Formula	System	Theory	Remark	log10 of the W(110)/SiOCH uptake rate ratio at 250 °C	log10 of the W(110)/SiOCH uptake rate ratio at 350 °C
bare W(110) versus methylated amorphous SiO2 (a model of SiOCH), with 2.8 Si-CH3 and 1.4 OH per nm²	initial uptake of bis(ethylcyclopentadienyl)ruthenium after the inhibitor butanal (100 Pa; a layer with a one-molecule gap in each cell wherever it stays), precursor at 10 Pa	transition-state theory on optB88-vdW//r2SCAN+rVV10 (no better than guessing on published processes)	r2SCAN+rVV10 missed its lab check on sticking probabilities; first steps on ideal surfaces, not a film's selectivity; one patch of a glass that a learned potential made; the slab may have a lower form; this approach missed its lab check on selectivity; uptake on SiOCH may be too high; uptake on W(110) may be too high	13.4	10.4